| compound | theory | d_reactant(In-H), leaving ligand [Å] | overall Wiberg-Mayer bond order between the leaving ligand and the rest of the complex | compliance-based force constant of the bond that breaks [N/m] | QTAIM charge of the leaving ligand in the reactant [e] | unrelaxed electronic dissociation energy [kJ/mol] |
|---|---|---|---|---|---|---|
| gas-phase reaction InHI2 → InI2 + H | PBE0-D3(BJ) | 1.706 | 0.88 | 202 | -0.28 | 268 |
| gas-phase reaction InHCl2 → InCl2 + H | PBE0-D3(BJ) | 1.695 | 0.89 | 211 | -0.27 | 283 |